First-principles data

## CaIn$_2$P$_2$ (#166)
r2SCAN results
electron effective mass: 0.28 m_e